Within PBEsol + Landauer transport, Ni substituted on the Al site at the (211) twin boundary in CuAl2 (θ phase) (solute coverage of 1.36 nm⁻²) (remark: the same calculation in r2SCAN missed its lab check on pure metals' clean boundaries; may include another fault beside the boundary; may not be converged) is found to have a segregation-induced change in GB specific resistance of 0.045 fΩ m², a resistance–area product (RA) of 0.912 fΩ m², a mean electron reflection probability of 47.3 % and a ballistic Landauer conductance per unit area of 0.5193 ×10¹⁵ S/m². a 5-atom W cluster on bare IrO2(110) was studied in r²SCAN+rVV10 (remark: the thin slab distorts; this method missed its lab check; reactions weren't searched for, so a lower one may exist), where its relative energy of the surface-bond-cleaving geometry versus the lowest-lying intact geometry equals -3.80 eV. Within PBE0-D3(BJ)/SMD//B3LYP-D4, water attack on cluster-modeled SiO2 (Si(OH)F2-OSiH3) with Si-O bond rupture in aqueous solution (no added explicit water, 1 mol L⁻¹ etchant, associative reaction path) (remark: this method missed its lab check; the change with temperature is unreliable) is found to have a log10 of the Eyring rate constant per bond (s⁻¹) in pure water at 80 °C of -5.2 and a log10 of the Eyring rate constant per bond (s⁻¹) in pure water at 160 °C of -2.8. Within rev-vdW-DF2 on r²SCAN+rVV10 geometries, the reaction Si-C + H2S → Si-SH + H-C of one molecule with one Si-C bond in amorphous Si-O-C network in which 9% of the atoms are C and none are H (model stoichiometry Si42C10O64) (mean of representative bonds, n = 3) (remark: barely checked against measurements; the glass is a bond-switching model; probably about 0.2 eV too low, to judge by coupled cluster on molecules; many such bonds gave no path) is found to have an energy of the activated complex relative to the free gas and the bare glass of 2.66 eV and an activation energy relative to the molecule's lowest-energy state next to the bond of 3.08 eV. Within DFT-r2SCAN, B trapped at a vacancy of Ti in Ti2AlN in P63/mmc (B next to 4 Al and 5 Ti, one Al atom moved from its own site to a site of Ti) is found to have a ħω_min of the three B normal modes (frozen host) of 28 meV, a second-lowest of the three local vibrational mode energies of B (host atoms fixed) of 32 meV and a highest vibrational mode energy ħω of B (host atoms fixed) of 34 meV. gaseous SbHMe2 (name: hydridodimethylantimony) was studied in binary-encounter-Bethe (BEB) theory on G0W0 levels//ωB97X-D3(BJ) (remark: not checked against measurements), where its electron-impact total ionization cross section (TICS) at 70 eV equals 12.0 Å², its electron-impact total ionization cross section (TICS) at 100 eV equals 11.2 Å², its electron-impact total ionization cross section (TICS) at 200 eV equals 8.39 Å², its electron-impact total ionization cross section (TICS) at 500 eV equals 4.71 Å² and its electron-impact total ionization cross section (TICS) at 1000 eV equals 2.80 Å². Within DFT-r2SCAN, He trapped at a vacancy of Al in NiAl in Pm-3m (He next to 7 Al and 7 Ni, one Ni atom moved from its own site to a site of Al, including the vacancy's formation, He taken from He gas, removed Al referred to the pure element) (remark: not checked against measurements) is found to have an E_sol (no ZPE) of 4.27 eV and a solution energy E_sol including zero-point energy of 4.36 eV. An O atom (bonded to 3 Ga; 3.04 Å from the defect) at interstitial H (charge -1; as H on metal; nearest metals Ga at 1.6 Å, Ga at 2.6 Å, Ga at 2.7 Å, Ga at 2.8 Å and Zn at 2.9 Å) in amorphous Ga-Zn-O with Ga:Zn = 5:1 was studied in DFT-r2SCAN (remark: not checked against measurements; a learned potential made the glass; usually not the lowest form at this charge; without the cell's charged background, about 0.2 eV higher per unit of positive charge; with the core hole its sign may differ), where its initial-state chemical shift of the O 1s binding energy from its mean in the defect-free film equals -0.01 eV and its defect-induced initial-state shift in the O 1s binding energy of the same atom equals -0.04 eV. Within optB86b-vdW on r²SCAN geometries, Pd migration by the vacancy mechanism in NiSi2 in Fm-3m (on Si's site, paired with a vacancy of Si, rich limits set by the pure elements or spontaneous vacancies, ignoring other compounds) (remark: the same calculation in r2SCAN missed its lab check; a lower, disordered structure isn't counted; may not be converged with the cell's size; diffusion in real samples may be far faster) is found to have an Ea for diffusion, equilibrium cv, Ni-rich of 1.89 eV and an Ea for diffusion, equilibrium cv, Si-rich of 2.38 eV. The reaction Cu(PMe3)* + I* → Cu vacancy + CuI(PMe3)(g) at a top Cu atom (originally bonded to 3 I) on CuI(110) (1.52 nm² cell) was studied in ωB97M-V//r²SCAN+rVV10 (remark: not checked against measurements; includes a rearrangement of the surface; the vacancy's form may be peculiar to r2SCAN+rVV10), where its desorption energy of the volatile etch product equals 3.08 eV. AlH(CH3)2F(a) → AlH(CH3)2(a) + F(a) on RuAl(110)-Al/Ru was studied in harmonic transition-state theory on RPBE//rev-vdW-DF2 (remark: the barrier may be too low, as DFT didn't follow the whole path), where its log10 of the rate constant of the forward reaction in s⁻¹ at 200 °C equals 4.9, its log10 of the rate constant of the forward reaction in s⁻¹ at 300 °C equals 6.4, its log10 of the rate constant of the forward reaction in s⁻¹ at 400 °C equals 7.4 and its lg(k_rev/s⁻¹) at 300 °C, site-normalised, unit coverages equals 5.6. Within RPBE ΔSCF on r²SCAN+rVV10 geometries, a surface Si atom (bonded to Co, and to O and 2 Cl of the adsorbate; 1.2 Å above the adsorbate-free surface's top heavy atom) beside reacted WOCl4 (split into Cl2OW (on Co and Si), Cl (on Si) and Cl (on Co and Si)) on bare CoSi2(111), ending in a Si-Co-Si trilayer (coverage 0.91 per nm²) (remark: its lab check passed, but had no case like this; other products may be lower) is found to have a Si 2p3/2 core-level binding energy relative to EF (calibrated against one experimental peak) of 100.97 eV and a Si 2p3/2 core-level shift with respect to the substrate line of 1.48 eV. Rh(EtCp)(chd) adsorbed on Rh(111) precovered with 5.7 NH per nm² (1.57 nm² cell, chd: 1,3-cyclohexadiene) was studied in optB88-vdW//rev-vdW-DF2 (remark: the same calculation in rev-vdW-DF2 missed its lab check on clean surfaces; it binds differently on the clean surface), where its weakening of adsorption relative to the clean surface (positive if weaker) equals 0.30 eV. Within binary-encounter-Bethe (BEB) theory on G0W0 levels//ωB97X-D3(BJ), gaseous ReO(OH) (name: hydroxooxorhenium) (remark: not checked against measurements) is found to have a peak total electron-impact ionisation cross-section of 9.31 Å² and an electron energy at the ionization cross section maximum of 78 eV. Within transition-state theory on HSE06-D3(BJ)//r²SCAN+rVV10, the etch step (*O)SiF3 + HF(g) + MeOH(g) → *OH + CH3OH(g) + SiF4(g) (HF breaking the last Si-O back bond, with MeOH as the proton's relay; once the site has reacted with 2 HF) on α-cristobalite SiO2(101) at a single-silanol coverage of 4.9 groups/nm² (simulation box with 1.63 nm² in-plane area) (remark: r2SCAN+rVV10 missed its lab check on barriers; the products lie above the transition state; the saddle may be that of another motion) is found to have a log10 of the rate constant in s⁻¹ for passage from the adsorbed state through the TS at 25 °C of 0.6, a log10 of the rate constant in s⁻¹ for passage from the adsorbed state through the TS at 250 °C of 5.3 and a log10 of the rate constant in s⁻¹ for passage from the adsorbed state through the TS at 600 °C of 7.7. heavily doped CdTe (F-43m) with 3.12% substitution of Cd by Na ([Na] = 4.5×10²⁰ cm⁻³) (periodic dopant array, charge state q = 0, cell fixed to the undoped r2SCAN+rVV10 lattice, no SOC) was studied in TASK on r²SCAN geometries (remark: not checked against measurements), where its Ω_cell × rms hole–dopant matrix element Mkk′ for k and k′ 0.48 Å⁻¹ apart at 0.18 eV from the band edge equals 42 eV Å³. Within HISS, a near-interface V_Ga for SiO2 on polar-face GaN (Ga-polar (0001) GaN/SiO2 interface 1, 6.0 Å deep in GaN, 4 N neighbours, EF = E_VBM(GaN), referenced to α-Ga) (remark: one site in one model; a hybrid's energy for a metal is a doubtful reference; not checked against measurements) is found to have a defect formation energy in charge state 0 of 8.13 eV and a defect formation energy in charge state -1 of 9.77 eV. An O atom (bonded to 3 Ga; 3.79 Å from the defect) at an O vacancy holding one H (charge -1; as H on metal; the missing O was bonded to 1 In and 2 Ga; nearest metals Ga at 1.6 Å, In at 1.7 Å, Ga at 2.1 Å, Ga at 3.2 Å and Ga at 3.8 Å) in amorphous In-Ga-O with In:Ga = 1:2 was studied in LAK on r²SCAN geometries (remark: such values missed their lab check; a learned potential made the glass; metals trap two of the electrons, and in HSE06 such forms are almost never as stable as charge +1), where its ¹⁷O quadrupole coupling constant (C_Q) equals 6.18 MHz. Within LAK on r²SCAN geometries, an In atom (bonded to 6 O; 3.92 Å from the defect) at an O vacancy (charge +2; the missing O was bonded to 3 Ga; nearest metals Ga at 2.1 Å, Ga at 2.3 Å, Ga at 2.7 Å, Ga at 2.7 Å and Ga at 3.8 Å) in amorphous In-Ga-O with In:Ga = 1:5 (remark: such values missed their lab check, which had only other elements; a learned potential made the glass) is found to have a ¹¹⁵In NQCC (C_Q) of -205 MHz. Within HSE06 ΔSCF on r²SCAN+rVV10 geometries, a C atom (in C2H6Ga; bonded to 3 H and Ga; C-Ga 1.97 Å) of the adsorbed product of the step O-H* + GaMe3 → O-GaMe2* + CH4 on hydroxyl-terminated bixbyite In2O3(111) with 3.4 bridging OH groups per square nanometer (adsorbed at a surface density of 0.56 × 10¹⁴ per cm²) (remark: its lab check passed, but had no case like this; the product may have lower forms) is found to have a C 1s binding energy (referenced to the vacuum level of the adsorbate-free surface, calibrated to one measured line) of 288.26 eV. Within r²SCAN+rVV10, the reaction O-H* + CoCp(CO)2 → O-Co(CO)2* + CpH (first ligand exchange) on monoclinic HfO2(-111) ALD starting surface with 2.3 terminal hydroxyls and 2.3 bridging hydroxyls (OH) per nm² (slab model with a 1.31 nm² lateral cell) (remark: this method missed its lab check on barriers; a spin crossing wasn't calculated; the barrier may be largely the molecule's release from another site) is found to have a max(Ej − Ei) over all states i and later states j of the reaction path, including the desorbed state of 1.71 eV. Within LC-ωPBE-D3(BJ)/SMD//B3LYP-D4, the aqueous cleavage of the Hf-O bond of Hf(OH)3-OHf(OH)3 (a cluster model of HfO2) by water (no further explicit waters, etchant at 1 mol/L, hydrolysis) (remark: this method missed its lab check; the change with temperature is unreliable; the metal has fewer neighbors than in many solids, so may react far more easily than its film; the metal may hold too few waters; ωB97M-V's barriers on metals are below measured ones; forms with a further bridge, which can be much lower, were left out) is found to have a log10 of the Eyring rate constant per bond (s⁻¹) in pure water at 80 °C of 5.3 and a log10 of the Eyring rate constant per bond (s⁻¹) in pure water at 160 °C of 6.7. Within transition-state theory on r²SCAN+rVV10, the ligand transfer F* + CH3COOH → CH3COO* + HF, which hands CH3COO to a top Hf atom (originally bonded to 6 F) on HfF4 surface with (100) orientation (periodic surface cell, 1.52 nm² in area) (remark: this method missed its lab check on barriers; the products lie above the transition state) is found to have a lg(k/s⁻¹) at 150 °C, reactant already adsorbed of 0.0, a lg(k/s⁻¹) at 250 °C, reactant already adsorbed of 2.4 and a lg(k/s⁻¹) at 350 °C, reactant already adsorbed of 4.0. Within binary-encounter-Bethe (BEB) theory on G0W0 levels//ωB97X-D3(BJ), gaseous V(OiPr)2 (name: diisopropoxovanadium) (remark: not checked against measurements) is found to have an electron-impact ionization rate constant (Maxwellian EEDF, Te = 2 eV) of 8e-16 m³/s, an electron-impact ionization rate constant (Maxwellian EEDF, Te = 3 eV) of 5.6e-15 m³/s, an electron-impact ionization rate constant (Maxwellian EEDF, Te = 5 eV) of 3.5e-14 m³/s and an electron-impact ionization rate constant (Maxwellian EEDF, Te = 10 eV) of 1.8e-13 m³/s. Ag on Zr's site in monoclinic ZrO2 in P21/c (charge 0, spin 1/2, about C1 symmetry, nucleus: Zr with 7 O at 2.05 to 2.29 Å, 2.12 Å from the atom with the most spin) was studied in PBEsol on HSE06 geometries (remark: a lower, rearranged state exists), where its quadrupole interaction constant eQV_zz/h for zirconium-91 equals -17.6 MHz and its Voronoi atomic spin population ρ equals -0.007 electrons. A Ni-for-Al substitution in aluminum nitride (AlN) (charge +1, spin 1, about C3v symmetry, nucleus: N with 1 Ni at 1.89 Å and 3 Al at 1.90 to 1.94 Å, 1.89 Å from the atom with the most spin, mean of 3 alike) was studied in r²SCAN on HSE06 geometries (remark: may be spin-contaminated), where its ¹⁴N quadrupole coupling constant e²qQ/h equals 1.79 MHz and its Voronoi atomic spin population ρ equals 0.214 electrons. Within optB88-vdW on rev-vdW-DF2 geometries, an ordered monolayer of the aminosilane C15H35NSi (O-H* + R-SiMe2(NMe2) → O-SiMe2R* + HNMe2, R = undecyl) on 4H-SiC(0001), with one OH on each top Si atom (2.44 × 10¹⁴ molecules/cm², 1 per cell) (remark: this kind of calculation missed its lab check; on the hexagonally stacked one of this polytype's two terraces; such changes were mostly too negative; the uncoated slab has two close forms, which differ in work function) is found to have a vacuum level shift ΔE_vac on coating, excluding band bending of -0.23 eV. An O atom (bonded to 1 In and 2 Ga; 2.94 Å from the defect) at an O vacancy holding two H (charge 0; as two H on metals; the missing O was bonded to 2 In and 1 Ga; nearest metals Ga at 1.7 Å, In at 2.2 Å, In at 2.2 Å, In at 3.6 Å and Ga at 3.7 Å) in amorphous In-Ga-O with In:Ga = 1:1 was studied in LAK on r²SCAN geometries (remark: such values missed their lab check; a learned potential made the glass), where its ¹⁷O quadrupole coupling constant (C_Q) equals 4.99 MHz. A defect pair of a N-for-O substitution and an Y-for-Al substitution in α-aluminum oxide in R-3c (charge state +1) was studied in DFT-r2SCAN (remark: such values missed their lab check), where its initial-state O 1s core-level binding energy shift relative to the pristine crystal for an atom 2.4 Å from the defect center equals 0.31 eV, its initial-state O 1s core-level binding energy shift relative to the pristine crystal for an atom 2.5 Å from the defect center equals 0.10 eV, its oxygen 1s initial-state core-level shift (CLS) in binding energy with respect to the pristine crystal, for the one atom with the lower value among 2 inequivalent types 2.6 Å from the center of the defect equals 0.19 eV, its O 1s BE(defective) − BE(pristine), initial state only, single atom, higher-valued of 2 kinds of site at 2.6 Å from the defect centre equals 2.96 eV, its oxygen 1s initial-state core-level shift (CLS) in binding energy with respect to the pristine crystal, for the one atom with the lower value among 2 inequivalent types 2.7 Å from the center of the defect equals 0.10 eV and its O 1s BE(defective) − BE(pristine), initial state only, single atom, higher-valued of 2 kinds of site at 2.7 Å from the defect centre equals 0.69 eV. cobalt interstitial in amorphous Y2Si2O7 (q = 0, average of the lowest-energy sites of the cells) was studied in DFT-r2SCAN (remark: not checked against measurements; a learned potential made the glass; the glass settled further in some cells), where its solution energy referenced to bulk Co equals 2.68 eV and its solution energy relative to an isolated Co atom equals -1.95 eV. Within r²SCAN on r²SCAN+rVV10 geometries, the reaction W-O + HCl → W-Cl + H-O of one molecule with one W-O bond in amorphous WO3 (at the bond with the lowest transition state found) (remark: barely checked against measurements; a learned potential made the glass; its cells are open ones, with large voids; probably about 0.2 eV too low, to judge by coupled cluster on molecules; the search is unsure in glasses with a metal; the molecule may have easier ways to react; the attacked bond doesn't fully break) is found to have an activation energy relative to the molecule's lowest-energy state next to the bond of 0.24 eV. Within HISS, a-InGaZnO (In:Ga:Zn = 2:2:1) with one O atom replaced by N (O position with first-shell Ga at 1.85, 1.86 Å and In at 2.25 Å in the undefected host, EF at the CB minimum, (1/2)N2 and (1/2)O2 as energy references) (remark: a learned potential made the glass; not checked against measurements, and a related check on crystals missed; one site in one model; includes a lasting rearrangement of the glass) is found to have a formation energy in charge state -1 of 3.91 eV.